Nb segregant at the O-terminated Rh(111)/SiO2(0001) coincidence interface (SiO2 as α-quartz), solute coverage 1 atom per 0.81 nm², 13:4 coincidence cell, 13.9° rotation, SiO2 strained -1.5% and -1.5% by r2SCAN (remark: not checked against measurements; an idealized interface, with no sites tried inside the SiO2; may depend strongly on the coverage; the host has moments that may be an artifact; the fracture surfaces are metastable; the bare oxygen-rich face may have a lower form) -> free-surface segregation energy from a substitutional site in bulk Rh (negative if bound) (solute on the Rh fracture surface) -0.12 eV